Computed values

Within transition-state theory on HSE06-D3(BJ)//r²SCAN+rVV10, the reaction [C4H10O3P]* + Ru(tmm)(CO)3 → [C4H10O3P]Ru(tmm)(CO)2* + CO (Ru(tmm)(CO)3 = tricarbonyl(trimethylenemethane)ruthenium) at a full inhibitor layer of butylphosphonic acid (bound by BuPO3H2 + OH* → PC4H10O3* + H2O; 3.4 per nm²), less one molecule per cell, on amorphous SiO2 with 4.1 OH per nm² (1.45 nm² cell, gas at 10 Pa) (remark: not checked against measurements; an unconfirmed saddle; one patch of a glass that a learned potential made; the slab has a lower form; with estimated vibrations) is found to have a log10 of the net rate per site in s⁻¹, ignoring competing reactions (150 °C) of -14.3, a log10 of the net rate per site in s⁻¹, ignoring competing reactions (250 °C) of -11.9 and a log10 of the net rate per site in s⁻¹, ignoring competing reactions (350 °C) of -10.3.
Within transition-state theory on rev-vdW-DF2//r²SCAN+rVV10, the reaction RuO4 → RuO3* + O* at a full inhibitor layer of methanethiol (bound by MeSH → CH3S* + ½ H2; 6.3 per nm²), less one molecule per cell, on Ru (0001), bare (1.57 nm² cell, gas at 10 Pa) (remark: not checked against measurements; from a constrained structure, not a true saddle; its electronic state is in doubt; the inhibitors move aside, over an unknown barrier; with estimated vibrations) is found to have a log10 of the net rate per site in s⁻¹, ignoring competing reactions (150 °C) of 4.3, a log10 of the net rate per site in s⁻¹, ignoring competing reactions (250 °C) of 4.3 and a log10 of the net rate per site in s⁻¹, ignoring competing reactions (350 °C) of 4.2.
Within transition-state theory on optB88-vdW//r²SCAN+rVV10, the reaction NH2* + OctSH → C8H17S* + NH3 (OctSH = 1-octanethiol) on amorphous Si₃N₄ with 4.3 NH₂ and 4.3 NH per 100 Å² of surface (2.33 nm² cell, gas at 10 Pa) (remark: r2SCAN+rVV10 missed its lab check on sticking probabilities; its edge-sharing tetrahedra may be unusually reactive; one patch of a glass that a learned potential made; the slab has a lower form) is found to have a log10 of the net rate per site in s⁻¹, ignoring competing reactions (150 °C) of -3.2, a log10 of the net rate per site in s⁻¹, ignoring competing reactions (250 °C) of -3.3, a log10 of the net rate per site in s⁻¹, ignoring competing reactions (350 °C) of -3.3 and a log10 of the net rate per site in s⁻¹, ignoring competing reactions (450 °C) of -3.3.
The reaction C4H9* + H2O → C4H10 + OH* at a full inhibitor layer of butanethiol (bound by BuSH → C4H9* + S* + ½ H2; 2.7 per nm²) on W (110), bare (1.48 nm² cell, gas at 10 Pa) was studied in transition-state theory on r²SCAN+rVV10 (remark: this method missed its lab check on layers' densities and losses; includes a rearrangement of the surface; the loss may only thin the layer), where its log10 of the net rate per site in s⁻¹, ignoring competing reactions (150 °C) equals -4.2, its log10 of the net rate per site in s⁻¹, ignoring competing reactions (250 °C) equals -3.1, its log10 of the net rate per site in s⁻¹, ignoring competing reactions (350 °C) equals -2.4 and its log10 of the net rate per site in s⁻¹, ignoring competing reactions (450 °C) equals -1.8.
Within transition-state theory on HSE06-D3(BJ)//r²SCAN+rVV10, the reaction O-H* + HfCl4 → O-HfCl3* + HCl at a full inhibitor layer of ethanol (bound by EtOH + OH* → C2H5O* + H2O; 5.4 per nm²) on amorphous Al2O3 with 7.2 OH per nm² (1.11 nm² cell, gas at 10 Pa) (remark: not checked against measurements; one patch of a glass that a learned potential made; the slab has a lower form; with estimated vibrations) is found to have a log10 of the net rate per site in s⁻¹, ignoring competing reactions (150 °C) of -1.0, a log10 of the net rate per site in s⁻¹, ignoring competing reactions (250 °C) of -0.8 and a log10 of the net rate per site in s⁻¹, ignoring competing reactions (350 °C) of -0.7.
Within transition-state theory on r²SCAN+rVV10, the reaction benzaldehyde → C7H5O* + H* (by C-H scission) on Cu (111), bare (0.88 nm² cell, gas at 10 Pa) (remark: this method missed its lab check on sticking probabilities; assumes that the H is carried off) is found to have a log10 of the net rate per site in s⁻¹, ignoring competing reactions (150 °C) of 1.5, a log10 of the net rate per site in s⁻¹, ignoring competing reactions (250 °C) of 1.3, a log10 of the net rate per site in s⁻¹, ignoring competing reactions (350 °C) of 1.2 and a log10 of the net rate per site in s⁻¹, ignoring competing reactions (450 °C) of 1.1.
The reaction [C5H4N]* + Ru(dmbd)(CO)3 → [C5H4N]Ru(dmbd)(CO)2* + CO (Ru(dmbd)(CO)3 = tricarbonyl(2,3-dimethylbutadiene)ruthenium) at a full inhibitor layer of pyridine (bound by pyridine → C5H4N* + ½ H2; 4.5 per nm²), less one molecule per cell, on clean (100) surface of TiN (1.78 nm² cell, gas at 10 Pa) was studied in transition-state theory on r²SCAN+rVV10 (remark: not checked against measurements; from a constrained structure, not a true saddle; its electronic state is in doubt; the final products' energy is unknown; with estimated vibrations), where its log10 of the net rate per site in s⁻¹, ignoring competing reactions (150 °C) equals -45.4, its log10 of the net rate per site in s⁻¹, ignoring competing reactions (250 °C) equals -37.3 and its log10 of the net rate per site in s⁻¹, ignoring competing reactions (350 °C) equals -31.7.
Within transition-state theory on r²SCAN+rVV10, the reaction [C6H5N]H* + MoO2Br2 → [C6H5N]MoO2Br* + HBr at a full inhibitor layer of aniline (bound by aniline → C6H6N* + ½ H2; 2.6 per nm²) on bare Mo(110) (1.54 nm² cell, gas at 10 Pa) (remark: not checked against measurements; with estimated vibrations) is found to have a log10 of the net rate per site in s⁻¹, ignoring competing reactions (250 °C) of -6.7, a log10 of the net rate per site in s⁻¹, ignoring competing reactions (400 °C) of -5.5 and a log10 of the net rate per site in s⁻¹, ignoring competing reactions (550 °C) of -4.7.
The reaction O-H* + HfI4 → O-HfI3* + HI on amorphous Ta2O5 with 4.7 OH per nm² (1.27 nm² cell, gas at 10 Pa) was studied in transition-state theory on HSE06-D3(BJ)//r²SCAN+rVV10 (remark: r2SCAN+rVV10 missed its lab check on sticking probabilities; includes a surface proton's move; one patch of a glass that a learned potential made; the slab has a lower form), where its log10 of the net rate per site in s⁻¹, ignoring competing reactions (150 °C) equals 2.6, its log10 of the net rate per site in s⁻¹, ignoring competing reactions (250 °C) equals 3.8, its log10 of the net rate per site in s⁻¹, ignoring competing reactions (350 °C) equals 3.9 and its log10 of the net rate per site in s⁻¹, ignoring competing reactions (450 °C) equals 3.9.
Within transition-state theory on r²SCAN+rVV10, the reaction Hf(NMe2)4 → Hf(NMe2)3* + NMe2* (Hf(NMe2)4 = tetrakis(dimethylamido)hafnium) on bare amorphous HfO₂ substrate (1.19 nm² cell, gas at 10 Pa) (remark: this method missed its lab check on sticking probabilities; one patch of a glass that a learned potential made; other bonds change too; the adsorbed molecule has a nearly broken bond) is found to have a log10 of the net rate per site in s⁻¹, ignoring competing reactions (150 °C) of 4.1, a log10 of the net rate per site in s⁻¹, ignoring competing reactions (250 °C) of 4.1, a log10 of the net rate per site in s⁻¹, ignoring competing reactions (350 °C) of 4.0 and a log10 of the net rate per site in s⁻¹, ignoring competing reactions (450 °C) of 4.0.